Crystal	Space group	Case	Theory	Remark	Hole mass (harmonic mean over directions) [m_e]
Ca2NCl	R-3m	+3% [1-100]/[11-20] shear strain	GGA-PBEsol	doubtful	2.173